{"compound": "cubic barium iron tantalate (Ba2FeTaO6)", "space_group": "Fm-3m", "system": "Mn_Fe defect, 1 of 4 replaced", "method": "DFT-r2SCAN", "remark": "not the ground state", "substitution energy [eV]": -0.9}
{"compound": "hexagonal Al5 V1", "space_group": "P6322", "method": "DFT-HSE06", "net moment [μB/atom]": 0.2}
{"compound": "orthorhombic Al2 Cu2 In1 Ni2", "space_group": "Amm2", "method": "DFT-HSE06", "density of states within about 0.4 eV of the Fermi level [states/eV per atom]": 0.255}
{"compound": "tetragonal Ag1 La2 Pt3 Si4", "space_group": "P-4m2", "system": "V_Si[0] defect (site 2 of 3), 40 atoms per supercell", "method": "r2SCAN+SOC", "density of states within about 0.4 eV of the Fermi level [states/eV per atom]": 0.452}
{"compound": "cubic Al1 La3 O1", "space_group": "Pm-3m", "system": "H_i[0] defect, 40-atom supercell, referenced to the pure elements", "method": "DFT (LDA)", "remark": "doubtful: it includes the strain energy of another functional's geometry", "defect formation energy [eV]": -0.5}
{"compound": "Au4Sn2Sb", "space_group": "P21/m", "system": "Ag substituting for Au (7-fold site), 1 in 16", "method": "r2SCAN+SOC", "density of states within about 0.4 eV of the Fermi level [states/eV per atom]": 0.403}
{"compound": "Co3PtCu5", "space_group": "Fmm2", "method": "EAM (force field)", "bulk modulus [GPa]": 157}
{"compound": "tetragonal ordered CdS0.8Te0.2", "space_group": "I-4m2", "system": "I_Te defect, 1 of 5 replaced", "method": "r2SCAN+D4", "calculated widest gap near the Fermi level [eV]": 1.138, "calculated gap between filled and empty levels [eV]": 0.000, "expt.": "CdS0.8Te0.2 (alloy, wurtzite, P63mc): optical gap 2.0 eV (film, direct allowed transition, optical transmission)"}